Calculated properties

compound, case, theory, remark, result
a-InGaZnO4 obtained at a quenching rate of 3 K ps⁻¹, "Ga atom (bonded to 4 O at 1.80 to 1.88 Å), non-defective cell, melt-quench realization 5", LAK on r2SCAN geometries, "such values missed their lab check; a learned potential made the glass; the sign means little, as η is near 1", nuclear quadrupole coupling constant C_Q of ⁷¹Ga -10.7 MHz
amorphous-phase Ga2O3, "Ga atom (bonded to 4 O; 2.87 Å from the defect) at interstitial H (charge -1; as H on metal; nearest metals Ga at 1.6 Å, Ga at 2.4 Å, Ga at 2.6 Å, Ga at 2.9 Å and Ga at 2.9 Å)", DFT (r2SCAN), such values missed their lab check; a learned potential made the glass; the structure isn't a minimum in HSE06; usually not the lowest form at this charge, nuclear quadrupole coupling constant C_Q of ⁷¹Ga 17.6 MHz; asymmetry parameter of the nuclear quadrupole interaction 0.76
amorphous In-Ga-Zn-O (In:Ga:Zn = 1:4:1), "Ga atom (neighbours O at 1.81, 1.86, 1.87 and 2.00 Å; nearest metal Ga at 2.88 Å; 2.45 Å from the defect) at an O vacancy (charge +2; the missing O was bonded to 1 In and 2 Ga; nearest metals Ga at 2.4 Å, In at 2.5 Å, Ga at 2.9 Å, Ga at 2.9 Å and Ga at 3.3 Å)", DFT (r2SCAN), such values missed their lab check; a learned potential made the glass, nuclear quadrupole coupling constant C_Q of ⁷¹Ga 52.0 MHz; asymmetry parameter of the nuclear quadrupole interaction 0.46